DFT results

Crystal	Symmetry	Case	Functional	Result
Cs₂Cd₂S₃	C2/m, No. 12	-	AMSET without the carriers' screening of phonons (r2SCAN's bands fitted to HSE06's, with spin-orbit coupling)	AMSET hole drift mobility at T = 900 K 0.0 cm²/Vs; maximum p-type power factor at 900 K from AMSET 1.3 μW/(cm K²); S (AMSET, p = 10¹⁹ cm⁻³, T = 900 K) 533 μV/K; peak p-type ZT at 900 K with an assumed lattice thermal conductivity 0.11; hole mobility μ_h at 900 K along the second-highest-mobility axis (AMSET) 0.0 cm²/Vs; hole POP scattering rate at 900 K (undoped crystal) 1624.6 per ps
ordered Mg₀.₇₅Cd₀.₂₅S	Pmn2₁, No. 31	temperature: 900, bands: hse06, carriers: holes, doping: 19	AMSET without the carriers' screening of phonons (r2SCAN's bands fitted to HSE06's, with spin-orbit coupling)	AMSET hole drift mobility at T = 900 K 1 cm²/Vs; hole mobility μ_h at 900 K along the second-highest-mobility axis (AMSET) 1 cm²/Vs; fraction of hole scattering due to polar phonons in the pure crystal at 900 K 91 %; hole POP scattering rate at 900 K (undoped crystal) 767.9 per ps; hole mobility at p = 10¹⁹ cm⁻³ and 900 K (AMSET) 1 cm²/Vs; AMSET electrical conductivity at 900 K for a hole concentration of 10¹⁹ cm⁻³ 1 S/cm
BaCaSn	Pnma, No. 62	-	AMSET without the carriers' screening of phonons (r2SCAN's bands fitted to HSE06's, with spin-orbit coupling)	AMSET hole drift mobility at T = 900 K 4 cm²/Vs; maximum p-type power factor at 900 K from AMSET 5.7 μW/(cm K²); S (AMSET, p = 10¹⁹ cm⁻³, T = 900 K) 97 μV/K; peak p-type ZT at 900 K with an assumed lattice thermal conductivity 0.43; hole mobility μ_h at 900 K along the second-highest-mobility axis (AMSET) 5 cm²/Vs; hole POP scattering rate at 900 K (undoped crystal) 327.9 per ps
ordered Mg₀.₂₅Cd₀.₂₅Zn₀.₅Te	I-4, No. 82	temperature: 900, bands: hse06, carriers: holes, doping: 19	AMSET without the carriers' screening of phonons (r2SCAN's bands fitted to HSE06's, with spin-orbit coupling)	AMSET hole drift mobility at T = 900 K 14 cm²/Vs; hole mobility μ_h at 900 K along the second-highest-mobility axis (AMSET) 14 cm²/Vs; fraction of hole scattering due to polar phonons in the pure crystal at 900 K 94 %; hole POP scattering rate at 900 K (undoped crystal) 176.5 per ps; hole mobility at p = 10¹⁹ cm⁻³ and 900 K (AMSET) 13 cm²/Vs; AMSET electrical conductivity at 900 K for a hole concentration of 10¹⁹ cm⁻³ 20 S/cm
LaAg₃S₃	R-3, No. 148	-	AMSET without the carriers' screening of phonons (r2SCAN's bands fitted to HSE06's, with spin-orbit coupling)	AMSET hole drift mobility at T = 900 K 2 cm²/Vs; maximum p-type power factor at 900 K from AMSET 6.8 μW/(cm K²); S (AMSET, p = 10¹⁹ cm⁻³, T = 900 K) 567 μV/K; peak p-type ZT at 900 K with an assumed lattice thermal conductivity 0.53; hole mobility μ_h at 900 K along the second-highest-mobility axis (AMSET) 2 cm²/Vs; hole POP scattering rate at 900 K (undoped crystal) 537.8 per ps
ordered CuIn₀.₅Ga₀.₅Te₂	I-4, No. 82	-	AMSET without the carriers' screening of phonons (r2SCAN's bands fitted to HSE06's, with spin-orbit coupling)	AMSET hole drift mobility at T = 900 K 57 cm²/Vs; S (AMSET, p = 10¹⁹ cm⁻³, T = 900 K) 407 μV/K; hole mobility μ_h at 900 K along the second-highest-mobility axis (AMSET) 55 cm²/Vs; hole POP scattering rate at 900 K (undoped crystal) 53.4 per ps; fraction of hole scattering due to polar phonons in the pure crystal at 900 K 88 %; AMSET electrical conductivity at 900 K for a hole concentration of 10¹⁹ cm⁻³ 75 S/cm
cubic barium stannate	Pm-3m, No. 221	-	AMSET without the carriers' screening of phonons (r2SCAN's bands fitted to HSE06's, with spin-orbit coupling)	AMSET hole drift mobility at T = 900 K 1 cm²/Vs; maximum p-type power factor at 900 K from AMSET 6.3 μW/(cm K²); S (AMSET, p = 10¹⁹ cm⁻³, T = 900 K) 649 μV/K; peak p-type ZT at 900 K with an assumed lattice thermal conductivity 0.49; hole mobility μ_h at 900 K along the second-highest-mobility axis (AMSET) 1 cm²/Vs; hole POP scattering rate at 900 K (undoped crystal) 1171.4 per ps
PbSiO3	R-3	-	AMSET without the carriers' screening of phonons (r2SCAN's bands fitted to HSE06's, with spin-orbit coupling)	AMSET hole drift mobility at T = 900 K 9 cm²/Vs; maximum p-type power factor at 900 K from AMSET 2.8 μW/(cm K²); S (AMSET, p = 10¹⁹ cm⁻³, T = 900 K) 331 μV/K; peak p-type ZT at 900 K with an assumed lattice thermal conductivity 0.21; hole mobility μ_h at 900 K along the second-highest-mobility axis (AMSET) 8 cm²/Vs; hole POP scattering rate at 900 K (undoped crystal) 346.4 per ps